First-principles data

compound; case; method; remark; E_TS − E_IS, with the reactants adsorbed separately as the initial state [eV]
CH₂CCHC* + O* -> CHCCHC* + OH* on Ru (0001); -; rev-vdW-DF2; this method missed its lab check; 1.54
reaction MoO₂Br₂* + B* → MoO₂Br* + BBr* on Mo(110) precovered with 23.2 B per nm²; surface cell area 1.12 nm²; rev-vdW-DF2; "this method missed its lab check on clean surfaces' barriers; only an estimate, as no saddle converged; the top lies below the separated reactants or products"; -0.05
reaction cod* + O* → cyclo[CCH2CH2CHCHCH2CH2CH]* + OH* on Ir(111); cod: 1,5-cyclooctadiene; optB88-vdW//rev-vdW-DF2; the same calculation in rev-vdW-DF2 missed its lab check; 1.01
CH₃CHC* + O* -> CH₂CHC* + OH* on Co (0001); -; optB88-vdW//rev-vdW-DF2; the same calculation in rev-vdW-DF2 missed its lab check; 1.06
reaction Ti(CH3)Cl3* + SiH3* → Ti(CH3)Cl2* + SiH3Cl* on Si-terminated C49-TiSi2(021) (axes a < c < b); -; rev-vdW-DF2; "this method missed its lab check; the barrier may be too low, as DFT didn't follow the whole path; DFT didn't follow the whole path"; 1.06
protonation of adsorbed acac by H₂O₂* to form Hacac* and OOH* on Rh(111); Hacac: acetylacetone (enol), acac: acetylacetonate; optB88-vdW//rev-vdW-DF2; "the same calculation in rev-vdW-DF2 missed its lab check; the path may rise further; only an estimate, as no saddle converged; the top lies below the separated reactants or products"; -0.06
reaction of adsorbed Ti(CH₃)₂ with adsorbed H to form adsorbed Ti(CH₃) and adsorbed CH₄ on the Al-terminated (110) facet of Al₃Ti; -; optB88-vdW//rev-vdW-DF2; "the same calculation in rev-vdW-DF2 missed its lab check; the saddle is only one stage's, and another may be higher; a lower minimum lies just before the saddle; DFT didn't follow the whole path"; 0.77
surface reaction AlH(CH₃)₂(ads) + ScBr₃(ads) → AlH(CH₃)₂Br(ads) + ScBr₂(ads) on Al/Sc-terminated Al₃Sc(111); -; r²SCAN+rVV10//rev-vdW-DF2; "the same calculation in rev-vdW-DF2 missed its lab check; the saddle is only one stage's, and another may be higher; DFT didn't follow the whole path; the top lies below the separated reactants or products"; 0.79
the reaction MoO2Cl2* + H* → MoO2Cl* + HCl* on Si-terminated Mo5Si3(110); -; RPBE//rev-vdW-DF2; -; 1.22
reaction NH2* + NH* → NH3* + N* on N-terminated ε-TaN(10-11); -; r²SCAN+rVV10//rev-vdW-DF2; the same calculation in rev-vdW-DF2 missed its lab check; 1.53
the reaction Mo(NH)F2* + H* → Mo(NH)F* + HF* on Mo/N-terminated β-Mo2N(001); -; RPBE//rev-vdW-DF2; -; 1.62
reaction SiCl* + H* → HCl* + Si* on Si-terminated TaSi₂(10-12); -; RPBE//rev-vdW-DF2; -; 1.74
conversion of surface-bound cyclo[C(CHCH₃)CHCHCHCH] to cyclo[C(CHCH₂)CHCHCHCH] by O adatoms, with OH* as co-product, on Ni(111); -; RPBE//rev-vdW-DF2; -; 1.43
step in which adsorbed NiHCl and adsorbed H react to give adsorbed NiCl and adsorbed H₂ on Al/Ni-terminated NiAl(110); -; rev-vdW-DF2; this method missed its lab check; 1.12
the reaction CHCHCCHCHO* + O* → CHCHCCHCO* + OH* on Cu(111); -; RPBE//rev-vdW-DF2; -; 1.17
WOF₄* + AlH₂* → WOF₃* + AlH₂F* on W(110); -; r²SCAN+rVV10//rev-vdW-DF2; the same calculation in rev-vdW-DF2 missed its lab check; 0.33
reaction between adsorbed H₂O and one oxygen adatom giving 2 surface-bound OH species on the silicon-terminated (111) face of NiSi₂; -; rev-vdW-DF2; this method missed its lab check; 0.00
step in which adsorbed RhF₆ and adsorbed H react to give adsorbed RhF₅ and adsorbed HF on Al/Rh-terminated RhAl(110); -; optB88-vdW//rev-vdW-DF2; "the same calculation in rev-vdW-DF2 missed its lab check; the surface itself rearranges; only an estimate, as no saddle converged; the top lies below the separated reactants or products"; -1.04
the reaction NbI* + H* → Nb* + HI* on Si-terminated NbSi2(10-12); -; r²SCAN+rVV10//rev-vdW-DF2; the same calculation in rev-vdW-DF2 missed its lab check; 2.72
SiF* + H* → HF* + Si* on the Si-terminated IrSi(011) surface (b < a < c); -; r²SCAN+rVV10//rev-vdW-DF2; the same calculation in rev-vdW-DF2 missed its lab check; 2.05
reaction H2* + F* → HF* + H* on Al-terminated γ-TiAl(110); -; r²SCAN+rVV10//rev-vdW-DF2; "the same calculation in rev-vdW-DF2 missed its lab check; only an estimate, as no saddle converged; the slab's lower magnetic state isn't used"; 1.18
the reaction CoCl2* + Si* → CoCl* + SiCl* on Si-terminated CoSi2(111); -; rev-vdW-DF2; this method missed its lab check; 0.51
Ru(OH)* + H* → Ru* + H₂O* on RuAl (100), Al-terminated surface; -; r²SCAN+rVV10//rev-vdW-DF2; "the same calculation in rev-vdW-DF2 missed its lab check; a lower path, on which other bonds change too, may exist"; 1.09
the reaction Si3H8* + Br* → SiH3SiH2SiH2* + HBr* on Si-terminated Mo3Si(110); -; rev-vdW-DF2; this method missed its lab check; 1.04
the reaction HfCl4* + H* → HfCl3* + HCl* on Si-terminated HfSi(210) (axes b < c < a); -; RPBE//rev-vdW-DF2; a reactant or product has no intact minimum; 1.86